DFT results

At the r2SCAN+rVV10 level, initially bare ZrN(100), after adsorbing 4.8 S per nm² (0.84 nm² cell) (remark: a rebuilt layer, which a real surface needn't reach; from a provisional projection) shows an average ICOHP of the S-Zr bonds for added S coordinated to 2 Zr of -4.55 eV and a mean ICOBI per S–Zr bond, added S with 2 Zr neighbours of 0.95.

According to rev-vdW-DF2, RhF6 adsorbed on Al/Rh-terminated RhAl(110) precovered with 5.9 CH3 per nm² (1.01 nm² cell) (remark: a pose with a barely broken bond is lower; an adsorbed state may be short-lived; it may split as it lands) has a q_ads (Bader) of -2.54 e, a change in surface work function after adsorption of 1.61 eV and a highest-frequency harmonic mode of the adsorbate of 604 1/cm.

According to DFT (r2SCAN), the F-43m AlAs host with sulfur incorporated at 1.56% of the arsenic lattice positions (3.4×10²⁰ cm⁻³) (periodic neutral impurities, r2SCAN lattice of the undoped host) (remark: not checked against measurements) has an average linear lattice strain if the cell were allowed to relax of -0.094 %, a Δa/a per unit doping concentration of -2.75 Å^3 and a calculated energy gap change attributable purely to doping-induced lattice strain of -0.004 eV.

At the r2SCAN+rVV10 on rev-vdW-DF2 geometries level, an ordered monolayer of the carboxylic acid C13H26O2 (R-COOH → RCOO* + ½ H2, R = dodecyl) on bare Mo2N(001) in its β phase (molecular coverage 3.69 nm⁻², 2 per periodic cell) (remark: not checked against measurements; r2SCAN+rVV10's magnetism here may be an artefact; the uncoated surface has a lower, rebuilt form) shows a monolayer formation energy per molecule from the uncoated substrate and the vapor (negative values favorable) of -3.43 eV.